Computed values

| Compound | Symmetry | Case | Functional | Remark | Result |
|---|---|---|---|---|---|
| CuAl2-type Mo2B (001) | - | - | the study of adsorption in HSE06 (starting from r²SCAN's structures) | - | ΔE_H* (HSE06) -1.08 eV; ΔE_N* (HSE06) -2.26 eV; E_ads(H) − E_ads(N) (HSE06) 1.19 eV |
| stannite-type Cu2CdGeTe4 (102) | - | - | the study of adsorption in HSE06 (starting from r²SCAN+rVV10's structures) | at this coverage | ΔE_H* (HSE06) -0.27 eV |
| Cu2 S2 Si1 Te2 Zn1 (100) | C2, #5 | - | the study of adsorption in HSE06 (starting from r²SCAN's structures) | at this coverage | ΔE_H* (HSE06) 0.88 eV |
| C3 In1 Zr4 (0001) | P63/mmc, #194 | - | the study of adsorption in HSE06 (starting from r²SCAN's structures) | - | ΔE_H* (HSE06) -1.52 eV; ΔE_N* (HSE06) -3.06 eV; E_ads(H) − E_ads(N) (HSE06) 1.535 eV |
| CsSnSe3 | P-1 | (010) surface | the study of adsorption in HSE06 (starting from r²SCAN+rVV10's structures) | at this coverage | ΔE_H* (HSE06) 0.99 eV |
| H-phase Ti2AlN (10-10) | - | - | the study of adsorption in HSE06 (starting from r²SCAN's structures) | - | ΔE_H* (HSE06) -0.87 eV; HSE06 adsorption energy of OH -1.775 eV; ΔE_ads(H) − ΔE_ads(OH) (HSE06) 0.90 eV |
| Nb2Au3 | I4/mmm | (001) surface | the study of adsorption in HSE06 (starting from r²SCAN's structures) | - | ΔE_H* (HSE06) -0.70 eV; ΔE_N* (HSE06) -1.27 eV; E_ads(H) − E_ads(N) (HSE06) 0.57 eV |
| As3 Ge1 Na5 (10-2) | P21/c, #14 | - | the study of adsorption in HSE06 (starting from r²SCAN's structures) | at this coverage | ΔE_H* (HSE06) 0.74 eV; E_ads(H) − E_ads(S) (HSE06) 1.55 eV |
| As1 Zr3 (110) | P42/n, #86 | - | the study of adsorption in HSE06 (starting from r²SCAN's structures) | - | ΔE_H* (HSE06) -1.06 eV; ΔE_N* (HSE06) -2.27 eV; E_ads(H) − E_ads(N) (HSE06) 1.21 eV |
| rutile GeO2 (100) | - | - | the study of adsorption in HSE06 (starting from r²SCAN's structures) | at this coverage | ΔE_H* (HSE06) 0.71 eV |
| Y3Au4Ga7 | C2/m | (51-2) surface | the study of adsorption in HSE06 (starting from r²SCAN's structures) | - | ΔE_H* (HSE06) -0.258 eV; HSE06 adsorption energy of CO -0.71 eV; ΔE_ads(H) − ΔE_ads(CO) (HSE06) 0.45 eV |
| Ag1 In3 Sb2 Te2 (001) | P-4m2, #115 | - | the study of adsorption in HSE06 (starting from r²SCAN+rVV10's structures) | at this coverage | ΔE_H* (HSE06) 1.80 eV |
| B1 Hf4 N2 (10-17) | R-3m, #166 | - | the study of adsorption in HSE06 (starting from r²SCAN's structures) | - | ΔE_H* (HSE06) -1.63 eV |
| B1 Ca2 Pt6 (111) | Fm-3m, #225 | - | the study of adsorption in HSE06 (starting from r²SCAN's structures) | - | ΔE_H* (HSE06) -1.037 eV; HSE06 adsorption energy of CO -2.13 eV; ΔE_ads(H) − ΔE_ads(CO) (HSE06) 1.10 eV |
| HfPt4 | P4/mmm | (115) surface | the study of adsorption in HSE06 (starting from r²SCAN's structures) | - | ΔE_H* (HSE06) -0.89 eV; ΔE_S* (HSE06) -2.03 eV; E_ads(H) − E_ads(S) (HSE06) 1.14 eV |
| Hf1 N2 Ti1 (110) | P4/mmm, #123 | - | the study of adsorption in HSE06 (starting from r²SCAN's structures) | - | ΔE_H* (HSE06) -0.39 eV |
| Cu2 Li4 Sr1 (010) | Cmmm, #65 | - | the study of adsorption in HSE06 (starting from r²SCAN's structures) | - | ΔE_H* (HSE06) -0.691 eV; HSE06 adsorption energy of CO -1.14 eV; ΔE_ads(H) − ΔE_ads(CO) (HSE06) 0.45 eV |
| Hf2TiN3 | I4/mmm | (110) surface | the study of adsorption in HSE06 (starting from r²SCAN's structures) | - | ΔE_H* (HSE06) -0.506 eV |
| V2AlC MAX phase (10-10) | P63/mmc, #194 | - | the study of adsorption in HSE06 (starting from r²SCAN's structures) | - | ΔE_H* (HSE06) -0.56 eV |
| Cu2 Hg1 Tm2 (201) | P4/mbm, #127 | - | the study of adsorption in HSE06 (starting from r²SCAN's structures) | - | ΔE_H* (HSE06) -0.82 eV; ΔE_N* (HSE06) -1.65 eV; E_ads(H) − E_ads(N) (HSE06) 0.829 eV |
| Cu2SnSeS2 | Cmc21 | (100) surface | the study of adsorption in HSE06 (starting from r²SCAN+rVV10's structures) | at this coverage | ΔE_H* (HSE06) 0.53 eV |
| La1 Pd2 Si2 (112) | I4/mmm, #139 | - | the study of adsorption in HSE06 (starting from r²SCAN's structures) | - | ΔE_H* (HSE06) -0.553 eV |
| Ca2SnO4 | Pbam | (111) surface | the study of adsorption in HSE06 (starting from r²SCAN's structures) | - | ΔE_H* (HSE06) -0.09 eV |
| Cs1 Te3 Y1 Zn1 (010) | Cmcm, #63 | - | the study of adsorption in HSE06 (starting from r²SCAN+rVV10's structures) | at this coverage | ΔE_H* (HSE06) 1.76 eV |